hybrid DFT (HSE06) gives interstitial carbon near the 4H-SiC(0001)/Al$_2$O$_3$ interface (1.7 Å deep in a-Al$_2$O$_3$ on C-face 4H-SiC (000$\bar{1}$), interface 2, bonded to 1 Al and 2 O in charge state 0, to 2 Al and 1 O in charge state -4) (remark: one site in one model; includes a wider rearrangement of the stack; its rebonding leaves an atom further out short of a bond; involves a charge that breaks a bond of the interface's own; the defect moves or rebonds away from this site; not converged with the cell's size; this method missed its lab check) a -1/-2 CTL referenced to the VBM of amorphous Al$_2$O$_3$ of 3.42 eV and an E$_c$ − E(-1/-2), amorphous Al$_2$O$_3$ of 2.01 eV.

hybrid DFT (HSE06) gives oxygen vacancy near the a-Al$_2$O$_3$/a-SiO$_2$ interface (at a depth of 0.5 Å in amorphous SiO$_2$ from interface 1, with 1 Al and 1 Si nearest neighbors) (remark: one site in one model; a metastable level; a lower state of another sort isn't counted; this method missed its lab check) a +2/+1 CTL referenced to the VBM of amorphous Al$_2$O$_3$ of 2.68 eV, an E$_c$ − E(+2/+1), amorphous Al$_2$O$_3$ of 2.75 eV, a +2/+1 CTL referenced to the VBM of amorphous SiO$_2$ of 3.21 eV and an E$_c$ − E(+2/+1), amorphous SiO$_2$ of 4.27 eV.

hybrid DFT (HSE06) gives V_As near the Al$_2$O$_3$/In$_{0.5}$Ga$_{0.5}$As(110) interface (interface 2 (Al$_2$O$_3$ at the lower (110) face of In$_{0.5}$Ga$_{0.5}$As), 9.1 Å into In$_{0.5}$Ga$_{0.5}$As, bonded to 2 Ga + 2 In) (remark: one site in one model; one charge is only metastable; this method missed its lab check) a -1/-2 CTL referenced to the VBM of amorphous Al$_2$O$_3$ of 4.57 eV and an E$_c$ − E(-1/-2), amorphous Al$_2$O$_3$ of 0.87 eV.